perovskite CaTiO3 with 4 Bi for Ca and 4 Sc for Ti in 8 formula units, one quasi-random cell, stress-free, space group Cc, pseudocubic axes a ≤ b ≤ c by DFT (PBEsol) (remark: not checked against measurements; the perovskite cell's tilts and polarity may come from its cation order; the cell is polar, so this may be a frozen ferroelectric's response; includes local shifts around the defects) → ionic polarisation (point-charge model, formal valences) 53.7 μC cm⁻²
B1 BaO with 4 substitutional Ca on the Ba sublattice per 16-formula-unit supercell, one special quasirandom structure, stress-free, space group P1, pseudo-cubic axes ordered a ≤ b ≤ c by r2SCAN+rVV10 (remark: not checked against measurements; the cell is polar, so this may be a frozen ferroelectric's response; includes local shifts around the defects) → ionic polarisation (point-charge model, formal valences) 9.0 μC cm⁻²
perovskite SrZrO3 with 1 N for O and 1 F for O in 8 formula units, lowest arrangement found, stress-free, space group P1, pseudocubic axes a ≤ b ≤ c by DFT (LDA) (remark: not checked against measurements; the cell is polar, so this may be a frozen ferroelectric's response; includes local shifts around the defects) → ionic polarisation (point-charge model, formal valences) 1.7 μC cm⁻²
rutile TiO2 with 1 Y for Ti and 1 V for Ti in 16 formula units, lowest arrangement found, stress-free, space group P1, the ideal rutile cell's axes a ≤ b by DFT (LDA) (remark: not checked against measurements; the rutile cell can't hold a distortion that may lower it; the cell is polar, so this may be a frozen ferroelectric's response; undoped rutile TiO2 comes out much too soft; includes local shifts around the defects) → ionic polarisation (point-charge model, formal valences) 5.5 μC cm⁻²